formula & symmetry & case & method & remark & result \\
\hline
amorphous Ga2O3 & - & O atom (bonded to 3 Ga; 2.80 Å from the defect) at an O vacancy holding one H (charge +1; as H on metal; the missing O was bonded to 3 Ga; nearest metals Ga at 1.9 Å, Ga at 2.2 Å, Ga at 2.3 Å, Ga at 3.3 Å and Ga at 3.7 Å) & r2SCAN & not checked against measurements; a learned potential made the glass; without the cell's charged background, about 0.2 eV higher per unit of positive charge; with the core hole its sign may differ & initial-state O 1s binding-energy shift (relative to its element's mean in the defect-free film) 1.27 eV; initial-state O 1s binding-energy shift (relative to the same atom without the defect) 0.37 eV \\
pseudomorphic V on Pd(111) & - & - & PBEsol & the same calculation in r2SCAN+rVV10 missed its lab check on wetting & energy per atom to add monolayer 1 from the unstrained bulk metal (negative if it wets) 0.31 eV; energy per atom to add monolayer 2 from the unstrained bulk metal -0.21 eV; energy per atom to add monolayer 3 from the unstrained bulk metal 0.08 eV; change in surface energy from the first monolayer, against the bulk metal 0.77 J/m²; energy per atom to bury the first monolayer under the substrate's top layer -1.18 eV \\
β-Si3N4(0001) with 6.0 NH2 and 6.0 NH per nm² & - & reaction N-H* + SiH3(NMe2) → N-SiH3* + HNMe2 (first ligand exchange), 1.50 nm² cell & transition-state theory on HSE06-D3(BJ)//r²SCAN+rVV10 with a ωB97M-V cluster correction & r2SCAN+rVV10 missed its lab check on barriers & log10 of the rate constant of crossing the barrier in s⁻¹ (from the adsorbed state, 300 °C) 1.6; log10 of the rate constant of crossing the barrier in s⁻¹ (from the adsorbed state, 400 °C) 3.1 \\
hcp Zn & P63/mmc & - & PBEsol + Boltzmann transport with electron-phonon scattering & - & phonon-limited resistivity at 295 K (along a) 5.21 μΩ cm; phonon-limited resistivity at 295 K (along c) 5.88 μΩ cm; phonon-limited resistivity at 295 K (from the conductivity's mean over directions) 5.41 μΩ cm; electron mean free path at 295 K, as ρλ over the phonon-limited resistivity 17.4 nm \\
gas-phase dissociation SiH2(iPr) → SiH2 + iPr & - & - & CCSD(T)//ωB97X-D3(BJ) & not checked against measurements & bond dissociation energy at 0 K 2.44 eV \\
gaseous SeF5 & - & name: selenium pentafluoride & binary-encounter-Bethe (BEB) theory on Hartree-Fock orbitals with an ωB97M-V threshold & not checked against measurements & electron-impact ionization rate coefficient (Maxwellian electrons, kT = 2 eV) 1.1e-17 m³/s; electron-impact ionization rate coefficient (Maxwellian electrons, kT = 3 eV) 1.8e-16 m³/s; electron-impact ionization rate coefficient (Maxwellian electrons, kT = 5 eV) 2.3e-15 m³/s; electron-impact ionization rate coefficient (Maxwellian electrons, kT = 10 eV) 2.3e-14 m³/s \\
Si(CH3)(N(C(CH3)(NCH(CH3)2))(CH(CH3)2)) adsorbed on Co(0001) & - & - & rev-vdW-DF2 & - & shortest bond from adsorbate Si to surface Co 2.22 Å; shortest bond from adsorbate N to surface Co 2.03 Å; C-Si bond length within the adsorbate 1.89 Å; Si-N bond length within the adsorbate 1.90 Å; longest N-C bond length within the adsorbate 1.51 Å; longest C-C bond length within the adsorbate 1.53 Å \\
MoO2NBr* → MoO2N* + Br* on the Mo/N-terminated β-Mo2N(001) surface & - & - & rev-vdW-DF2 & this method missed its lab check & activation barrier from the adsorbed reactant 0.02 eV \\